DFT results

With r2SCAN on r2SCAN+rVV10 geometries, we obtain for a C atom (in a molecule with no bond to the surface; bonded to 3 H and Si; one of 6 alike) of intact adsorbed SiMe3(NHSiMe3) on a-SiO2 functionalized with OH at 4.1 groups/nm² (coverage 0.69 per nm²) (remark: one small patch, and a learned potential made the glass; the surface is metastable, as it has a lower form) an initial-state Bader charge of C (no core hole) of -0.79 e, an atoms-in-molecules (AIM) charge on C with the core vacancy present and its charge counted of -1.41 e, a screening electrons gained by the adsorbate with the core hole (Bader count, which overstates charge transfer) of 0.04 and a difference between the highest and lowest initial-state C 1s shifts of like atoms of 0.29 eV.